| Formula | Space group | Theory | net magnetization [μB per atom] |
|---|---|---|---|
| monoclinic Mn3P4 | C2/m | r²SCAN | 0.00 |
| trigonal Li2CeCoH8 | P-3m1 | r²SCAN | 0.08 |
| triclinic Ca2Cu(SeO2Cl)2(SeO3)2 | P-1 | r2SCAN+U | 0.00 |
| hexagonal Y6In2Al | P-62m | r²SCAN | 0.52 |